Simulation summary

* ScGe3 (space group Cmcm): r2SCAN percent change in lattice parameter a per 1% change in volume 0.36, Δb/b (%) per 1% ΔV/V 0.37, percentage change in lattice constant c for a volume change of 1% 0.27
* D1a Ni4W: r2SCAN percent change in lattice parameter a per 1% change in volume 0.35, percentage change in lattice constant c for a volume change of 1% 0.31
* YAlO3 (space group Pnma): r2SCAN percent change in lattice parameter a per 1% change in volume 0.41, Δb/b (%) per 1% ΔV/V 0.32, percentage change in lattice constant c for a volume change of 1% 0.28
* BaGe7P12 (space group R-3): r2SCAN percent change in lattice parameter a per 1% change in volume 0.29, percentage change in lattice constant c for a volume change of 1% 0.42
* DyLiS2 (space group R-3m): r2SCAN percent change in lattice parameter a per 1% change in volume 0.25, percentage change in lattice constant c for a volume change of 1% 0.49
* RuGa2 (space group Fddd): r2SCAN percent change in lattice parameter a per 1% change in volume 0.35, Δb/b (%) per 1% ΔV/V 0.45, percentage change in lattice constant c for a volume change of 1% 0.20
* InMnAgTe3 (space group Cm): r2SCAN+rVV10 percent change in lattice parameter a per 1% change in volume 0.34, Δb/b (%) per 1% ΔV/V 0.34, percentage change in lattice constant c for a volume change of 1% 0.33
* TbCsSiS4 (space group P2_12_12_1): r2SCAN+rVV10 percent change in lattice parameter a per 1% change in volume 0.34, Δb/b (%) per 1% ΔV/V 0.24, percentage change in lattice constant c for a volume change of 1% 0.42
* ErMnO3 (space group Pnma): r2SCAN+U percent change in lattice parameter a per 1% change in volume 0.39, Δb/b (%) per 1% ΔV/V 0.24, percentage change in lattice constant c for a volume change of 1% 0.36
* Cu2YLa3O8 (space group P4mm): r2SCAN (remark: In frozen waves, with the same functional and other k-points, the mode nearest to the one at 565 cm⁻¹ lies at 534, so that frequency is doubtful) percent change in lattice parameter a per 1% change in volume 0.28, percentage change in lattice constant c for a volume change of 1% 0.44
* ordered Mg0.8Zn0.2Se (space group R3m): r2SCAN+rVV10 percent change in lattice parameter a per 1% change in volume 0.34, percentage change in lattice constant c for a volume change of 1% 0.32
* NbP (space group P-6m2): r2SCAN percent change in lattice parameter a per 1% change in volume 0.42, percentage change in lattice constant c for a volume change of 1% 0.16
* 8H-TaCrBa2O6: r2SCAN+U percent change in lattice parameter a per 1% change in volume 0.34, percentage change in lattice constant c for a volume change of 1% 0.31
* AgOF (space group P-1): r2SCAN percent change in lattice parameter a per 1% change in volume 0.64, Δb/b (%) per 1% ΔV/V -0.41, percentage change in lattice constant c for a volume change of 1% 1.07
* Ga4CaO7 (space group C2/c): r2SCAN percent change in lattice parameter a per 1% change in volume 0.43, Δb/b (%) per 1% ΔV/V 0.30, percentage change in lattice constant c for a volume change of 1% 0.30
* TiV2C2 (space group Immm): r2SCAN percent change in lattice parameter a per 1% change in volume 0.30, Δb/b (%) per 1% ΔV/V 0.25, percentage change in lattice constant c for a volume change of 1% 0.44